Simulation summary

Crystal & Case & Theory & Remark & Result \\
\hline
O-covered Ir(111) (0.25 ML, fcc sites, 2×2) & C atom (bonded to 3 H and N; one of 2 alike) of intact adsorbed HNMe2, surface concentration Γ = 0.98 nm⁻² & r2SCAN ΔSCF on r2SCAN+rVV10 geometries & its lab check passed, but had no case like this & binding energy E$_{b}$ of the carbon 1s level with respect to the Fermi energy after calibration to one experimental line 285.21 eV \\
Ru(0001)-(1×1)-H with H in all fcc hollows & C atom (bonded to 2 H and 2 C; one of 2 alike) of intact adsorbed 3-hexyne, surface concentration Γ = 0.99 nm⁻² & RPBE ΔSCF on r2SCAN+rVV10 geometries & its lab check passed, but had no case like this; at best metastable, as a reacted form is lower; a bond of the surface opens & binding energy E$_{b}$ of the carbon 1s level with respect to the Fermi energy after calibration to one experimental line 284.51 eV \\
amorphous SiO2 with 4.1 OH per nm² & C atom (in a molecule with no bond to the surface; bonded to 2 C and Si) of intact adsorbed SiPh(OMe)3, coverage 0.69 per nm² & PBEsol ΔSCF on r2SCAN+rVV10 geometries & its lab check passed, but had no case like this; one small patch, and a learned potential made the glass; the surface is metastable, as it has a lower form & E$_{B}$(C 1s) (adsorbate-free surface E$_{vac}$ = 0, calibrated to one experimental line) 289.54 eV \\
adsorbate-free Ge(100) with buckled Ge-Ge dimers in a p(2×2) arrangement & C atom (bonded to H and 2 C; one of 3 alike) of intact adsorbed pyridine, surface concentration Γ = 0.78 nm⁻² & HSE06 ΔSCF on r2SCAN+rVV10 geometries & less sure, as electrons probably drifted into a level that the hole pulls down & E$_{B}$(C 1s) (adsorbate-free surface E$_{vac}$ = 0, calibrated to one experimental line) 290.45 eV \\
wurtzite (B4) ZnO with a bare (10$\bar{1}$0) surface & C atom (in C4H12HfN2; bonded to 3 H and N; C-N 1.47 Å; one of 3 alike) of the adsorbed product of the step Hf(NMe2)3* → Hf(NMe2)2* + NMe2* (earlier: Hf(NMe2)4 dissociates at its bond to NMe2), surface concentration Γ = 0.75 nm⁻² & PBEsol ΔSCF on r2SCAN+rVV10 geometries & its lab check passed, but had no case like this; the product may have lower forms & E$_{B}$(C 1s) (adsorbate-free surface E$_{vac}$ = 0, calibrated to one experimental line) 290.61 eV \\
amorphous HfO$_{2}$ with 6.7 OH groups/nm² & C atom (bonded to H and 2 N; C-N 1.33 to 1.34 Å) of intact adsorbed 1,2,4-triazole, surface concentration Γ = 0.84 nm⁻² & HSE06 ΔSCF on r2SCAN+rVV10 geometries & its lab check passed, but had no case like this; one small patch, and a learned potential made the glass; less sure, as electrons probably drifted into a level that the hole pulls down & E$_{B}$(C 1s) (adsorbate-free surface E$_{vac}$ = 0, calibrated to one experimental line) 291.95 eV \\
gaseous methoxo(methyl)bis(methylcyclopentadienyl)hafnium (Hf(MeCp)2Me(OMe)) & C atom (bonded to H, 2 C and Hf; C-C 1.41 to 1.42 Å, C-Hf 2.53 Å; one of 4 alike), free molecule & r2SCAN ΔSCF on r2SCAN+rVV10 geometries & its lab check passed, but lacked some of these elements & C 1s photoelectron peak position on a vacuum-referenced binding-energy scale calibrated with one experimental line 289.80 eV; shift in C 1s core ionisation energy relative to carbon attached to 4 H in CH$_{4}$ gas -1.04 eV; initial-state part of BE(C 1s) − BE(1s of C bonded to 4 H in CH$_{4}$ gas) 0.66 eV; final-state effect on the C 1s core-electron binding energy shift from C bonded to 4 H in gaseous CH$_{4}$ -1.70 eV \\
bare α-Al2O3(0001) & C atom (in C4H12NSi; bonded to 3 H and Si; one of 2 alike) of reacted SiMe2(NMe2)2 (split into C4H12NSi (on Al and O) and C2H6N (on Al)), coverage 0.73 per nm² & HSE06 ΔSCF on r2SCAN+rVV10 geometries & its lab check passed, but had no case like this; other products may be lower & E$_{B}$(C 1s) (adsorbate-free surface E$_{vac}$ = 0, calibrated to one experimental line) 289.06 eV \\
(0001)-oriented β-Si$_{3}$N$_{4}$ with surface concentrations of 6.0 × 10¹⁴ NH$_{2}$/cm² and 6.0 × 10¹⁴ NH/cm² & C atom (in C4H12HfN2; bonded to 3 H and N; one of 4 alike) of the adsorbed product of the step N-H* + N-Hf(NMe2)3* → (N)2Hf(NMe2)2* + HNMe2 (earlier: Hf(NMe2)4 binds at N-H and loses NMe2 as HNMe2), surface concentration Γ = 0.67 nm⁻² & HSE06 ΔSCF on r2SCAN+rVV10 geometries & its lab check passed, but had no case like this; the product may have lower forms & E$_{B}$(C 1s) (adsorbate-free surface E$_{vac}$ = 0, calibrated to one experimental line) 289.77 eV \\
bare MgO (100) substrate & C atom (in C3H9Si; bonded to 3 H and Si; one of 3 alike) of reacted SiMe3Cl (split into C3H9Si (on O) and Cl (on Mg)), surface concentration Γ = 0.71 nm⁻² & HSE06 ΔSCF on r2SCAN+rVV10 geometries & its lab check passed, but had no case like this; other products may be lower & E$_{B}$(C 1s) (adsorbate-free surface E$_{vac}$ = 0, calibrated to one experimental line) 288.67 eV \\
adsorbate-free W (110) facet & C atom (bonded to H, 2 C and Ru; one of 5 alike) of intact adsorbed RuCp2, surface concentration Γ = 0.88 nm⁻² & PBEsol ΔSCF on r2SCAN+rVV10 geometries & its lab check passed, but had no case like this; partly dissociated, with a bond stretched by over 18% & binding energy E$_{b}$ of the carbon 1s level with respect to the Fermi energy after calibration to one experimental line 284.61 eV \\
bare TiN(100) & C atom (bonded to 2 C and N) of intact adsorbed aniline, coverage 0.86 per nm² & RPBE ΔSCF on r2SCAN+rVV10 geometries & its lab check passed, but had no case like this & binding energy E$_{b}$ of the carbon 1s level with respect to the Fermi energy after calibration to one experimental line 286.04 eV \\
Mo(110), with half a layer of O in threefold hollows (2×1) & C atom (in C6H6Mo; bonded to H, 2 C and Mo; one of 6 alike) of reacted Mo(C6H6)2 (split into C6H6Mo (on Mo and O) and C6H6 (with no bond to the surface)), coverage 0.89 per nm² & PBEsol ΔSCF on r2SCAN+rVV10 geometries & its lab check passed, but had no case like this; other products may be lower & binding energy E$_{b}$ of the carbon 1s level with respect to the Fermi energy after calibration to one experimental line 284.70 eV \\
gaseous dicobalt octacarbonyl (Co2(CO)8) & C atom (bonded to O and 2 Co; one of 8 alike), free molecule & RPBE ΔSCF on r2SCAN+rVV10 geometries & - & C 1s photoelectron peak position on a vacuum-referenced binding-energy scale calibrated with one experimental line 293.03 eV; shift in C 1s core ionisation energy relative to carbon attached to 4 H in CH$_{4}$ gas 2.19 eV \\
gaseous pentacarbonyliron (Fe(CO)5) & C atom (bonded to O and Fe; the higher in binding energy of 2 such; one of 2 alike), free molecule & HSE06 ΔSCF on r2SCAN+rVV10 geometries & - & C 1s photoelectron peak position on a vacuum-referenced binding-energy scale calibrated with one experimental line 294.61 eV; shift in C 1s core ionisation energy relative to carbon attached to 4 H in CH$_{4}$ gas 3.77 eV \\
adsorbate-free (100) surface of Si$_{0.5}$Ge$_{0.5}$ with p(2×2)-ordered tilted dimers & C atom (in C3H9Si; bonded to 3 H and Si; one of 3 alike) of reacted SiMe3Cl (split into C3H9Si (on Ge) and Cl (on Si)), surface concentration Γ = 0.82 nm⁻² & r2SCAN ΔSCF on r2SCAN+rVV10 geometries & its lab check passed, but had no case like this; one random arrangement of the alloy; other products may be lower & E$_{B}$(C 1s) (adsorbate-free surface E$_{vac}$ = 0, calibrated to one experimental line) 288.96 eV \\
pristine ($\bar{1}$11) facet of m-ZrO$_{2}$ & C atom (in C5H7O2; bonded to 3 H and C; one of 2 alike) of reacted acetylacetone (enol) (split into C5H7O2 (on Zr) and H (on O)), surface concentration Γ = 0.75 nm⁻² & r2SCAN ΔSCF on r2SCAN+rVV10 geometries & its lab check passed, but had no case like this; other products may be lower & E$_{B}$(C 1s) (adsorbate-free surface E$_{vac}$ = 0, calibrated to one experimental line) 290.13 eV \\
bare RuAl(110) & C atom (in CO; bonded to O, and to 2 Ru and Al of the surface) of reacted Cr(CO)6 (split into C5CrO5 (on Al and Ru) and CO (on Al and Ru)), coverage 1.00 per nm² & r2SCAN ΔSCF on r2SCAN+rVV10 geometries & its lab check passed, but had no case like this; other products may be lower & binding energy E$_{b}$ of the carbon 1s level with respect to the Fermi energy after calibration to one experimental line 285.46 eV \\
gaseous tetrakis(ethylmethylamido)tin (Sn(NEtMe)4) & C atom (bonded to 3 H and N; one of 4 alike), free molecule & r2SCAN ΔSCF on r2SCAN+rVV10 geometries & - & C 1s photoelectron peak position on a vacuum-referenced binding-energy scale calibrated with one experimental line 290.84 eV; shift in C 1s core ionisation energy relative to carbon attached to 4 H in CH$_{4}$ gas 0.00 eV; initial-state part of BE(C 1s) − BE(1s of C bonded to 4 H in CH$_{4}$ gas) 0.98 eV; final-state effect on the C 1s core-electron binding energy shift from C bonded to 4 H in gaseous CH$_{4}$ -0.98 eV \\
clean CoSi$_{2}$(111) with the surface stacking sequence Si/Co/Si & C atom (bonded to 2 H, C and S) of intact adsorbed EtSH, surface concentration Γ = 0.91 nm⁻² & PBEsol ΔSCF on r2SCAN+rVV10 geometries & its lab check passed, but had no case like this & binding energy E$_{b}$ of the carbon 1s level with respect to the Fermi energy after calibration to one experimental line 284.90 eV \\
bare NiSi(010), in the setting Pnma, whose b is the shortest axis & C atom (bonded to 2 H, C and S) of intact adsorbed EtSH, coverage 0.89 per nm² & r2SCAN ΔSCF on r2SCAN+rVV10 geometries & its lab check passed, but had no case like this; the thin slab distorts; the surface is metastable, as it has a lower form; at best metastable, as a reacted form is lower & binding energy E$_{b}$ of the carbon 1s level with respect to the Fermi energy after calibration to one experimental line 285.55 eV \\
bare NiAl(110) & C atom (bonded to 3 H and C; one of 2 alike) of intact adsorbed acetone, coverage 1.08 per nm² & RPBE ΔSCF on r2SCAN+rVV10 geometries & its lab check passed, but had no case like this & binding energy E$_{b}$ of the carbon 1s level with respect to the Fermi energy after calibration to one experimental line 284.26 eV \\
adsorbate-free Si(100) with buckled Si-Si dimers in a p(2×2) arrangement & C atom (bonded to 3 H and N) of intact adsorbed HNEtMe, surface concentration Γ = 0.85 nm⁻² & HSE06 ΔSCF on r2SCAN+rVV10 geometries & - & E$_{B}$(C 1s) (adsorbate-free surface E$_{vac}$ = 0, calibrated to one experimental line) 291.42 eV \\
bare AlN (10$\bar{1}$0) substrate & C atom (in C2H7Si; bonded to 3 H and Si; one of 2 alike) of reacted SiHMe3 (split into C2H7Si (on Al and N) and CH3 (on Al)), surface concentration Γ = 1.08 nm⁻² & PBEsol ΔSCF on r2SCAN+rVV10 geometries & its lab check passed, but had no case like this; other products may be lower & E$_{B}$(C 1s) (adsorbate-free surface E$_{vac}$ = 0, calibrated to one experimental line) 289.21 eV \\
bare Rh(111) & C atom (bonded to 3 F and C; C-F 1.34 to 1.35 Å, C-C 1.52 Å) of intact adsorbed hexafluoroacetylacetone (enol), coverage 1.01 per nm² & PBEsol ΔSCF on r2SCAN+rVV10 geometries & its lab check passed, but had no case like this & binding energy E$_{b}$ of the carbon 1s level with respect to the Fermi energy after calibration to one experimental line 290.87 eV \\
bare Ta(110) & C atom (in C8H10O2Ru; bonded to 3 C and Ru; one of 2 alike) of the adsorbed product of the step Ru(dmbd)(CO)3 → Ru(dmbd)(CO)2* + CO* (dmbd = 2,3-dimethylbutadiene), coverage 0.81 per nm² & r2SCAN ΔSCF on r2SCAN+rVV10 geometries & its lab check passed, but had no case like this; the product may have lower forms; a charge-transfer final state, so the main line may lie higher & binding energy E$_{b}$ of the carbon 1s level with respect to the Fermi energy after calibration to one experimental line 284.75 eV \\
gaseous (3-dimethylaminopropyl)dimethylindium (InMe2(dmp)) & C atom (bonded to 3 H and N; one of 2 alike), free molecule & RPBE ΔSCF on r2SCAN+rVV10 geometries & its lab check passed, but lacked some of these elements & C 1s photoelectron peak position on a vacuum-referenced binding-energy scale calibrated with one experimental line 291.56 eV; shift in C 1s core ionisation energy relative to carbon attached to 4 H in CH$_{4}$ gas 0.72 eV \\
bare TaC (100) substrate & - & PBEsol ΔSCF on r2SCAN+rVV10 geometries & its lab check passed, but had no case like this & C 1s XPS peak position in the bulk (interior line, binding energy from the Fermi level, calibrated to one measured peak) 283.42 eV \\
bare amorphous InGaZnO4 & C atom (bonded to 2 H and 2 C) of intact adsorbed (3-dimethylaminopropyl)dimethylindium, coverage 0.86 per nm² & r2SCAN ΔSCF on r2SCAN+rVV10 geometries & its lab check passed, but had no case like this; one small patch, and a learned potential made the glass; partly dissociated, with a bond stretched by over 18%; at best metastable, as a reacted form is lower & E$_{B}$(C 1s) (adsorbate-free surface E$_{vac}$ = 0, calibrated to one experimental line) 290.80 eV \\
gaseous dimanganese decacarbonyl (Mn2(CO)10) & C atom (bonded to O and Mn; one of 10 alike), isolated molecule & PBEsol ΔSCF on r2SCAN+rVV10 geometries & its lab check passed, but lacked some of these elements & C 1s photoelectron peak position on a vacuum-referenced binding-energy scale calibrated with one experimental line 293.59 eV; shift in C 1s core ionisation energy relative to carbon attached to 4 H in CH$_{4}$ gas 2.75 eV \\
gaseous N,N'-dimethyl-2,4-pentanediimine (enamine) (Hnacnac) & C atom (bonded to 3 H and N; C-N 1.45 Å), free molecule & PBEsol ΔSCF on r2SCAN+rVV10 geometries & - & C 1s photoelectron peak position on a vacuum-referenced binding-energy scale calibrated with one experimental line 290.67 eV; shift in C 1s core ionisation energy relative to carbon attached to 4 H in CH$_{4}$ gas -0.17 eV \\